Calculated properties

- KInTe2 in I4/mcm, neutral Te-on-In antisite, 32-atom cell: PBEsol+D3(BJ) calculated largest energy gap near the Fermi level 0.586 eV, calculated occupied-unoccupied gap 0.000 eV